[r²SCAN+rVV10] rhombohedral Bi₃SbTe₆ in R-3m, interstitial platinum atom, alloy with ordered site occupancies: Q_Bader(Pt), q = 0 = -0.67 e